Compound, Symmetry, System, Method, Result
monoclinic Hf₃ZrSe₈, C2/m, -, r2SCAN+D3(BJ), mean interlayer spacing ⟨d⟩ 6.192 Å
1T-SnS₂, -, "freestanding sheet, layer count 1", PBE+D3, cleavage energy 0.27 J/m^2